DFT results

r2SCAN+D3(BJ)-ATM predicts that Cd-site In (InCd) in monoclinic caesium tetraiodocadmate (P21/m) (1 in 4) has a calculated max. energy gap near EF of 1.488 eV and a calculated occupied-unoccupied gap of 0.599 eV.

HSE06 gives Ba2LaTaO6 (C2/m) a calculated max. energy gap near EF of 5.110 eV and a calculated occupied-unoccupied gap of 5.110 eV.

HSE06 predicts that vanadyl difluoride (Cc) (remark: doubtful) has a calculated max. energy gap near EF of 3.362 eV.

HSE06 gives CaHfV2O8 (I-4m2) a calculated max. energy gap near EF of 4.025 eV and a calculated occupied-unoccupied gap of 4.025 eV.